Simulation summary

We ran r2SCAN on Ag6 Ge2 O7 in P21 and found that its bulk modulus is 68 GPa.
When Cs2KAt3 in P-3m1 is calculated with r2SCAN+rVV10 shifted to the HSE06 gap, the refractive index at 589 nm (across c) is 1.84 and the refractive index at 589 nm (along c) is 1.85.
We ran r2SCAN+rVV10 on rubidium lithium vanadium sulfide (Rb2LiVS4) in Fddd and found that its electrons per atom (filled shells, Rb 4p) is 6.0, its band centre from the valence band top (filled shells, Rb 4p) is -9.97 eV, its electrons per atom (filled shells, V 3d) is 3.7, its band centre from the valence band top (filled shells, V 3d) is -2.22 eV, its electrons per atom (filled shells, S 3p) is 4.8 and its band centre from the valence band top (filled shells, S 3p) is -1.67 eV.
When TaFePt2 intermetallic in P4/mmm is calculated with r2SCAN, the mean Bader charge (Ta) is 1.55 e, the mean Bader charge (Fe) is 0.38 e and the mean Bader charge (Pt) is -0.96 e.